Computed values

3R-ScCuO2 by r2SCAN -> largest principal value of the lattice thermal conductivity tensor at 300 K calculated with the r²SCAN functional 28.85 W m⁻¹ K⁻¹
rhombohedral perovskite AlLaO3 by r2SCAN -> largest principal value of the lattice thermal conductivity tensor at 300 K calculated with the r²SCAN functional 11.26 W m⁻¹ K⁻¹
perovskite ScLaO3 by r2SCAN -> largest principal value of the lattice thermal conductivity tensor at 300 K calculated with the r²SCAN functional 5.51 W m⁻¹ K⁻¹
MgCu2SiTe4 [I-42m] by r2SCAN -> largest principal value of the lattice thermal conductivity tensor at 300 K calculated with the r²SCAN functional 6.61 W m⁻¹ K⁻¹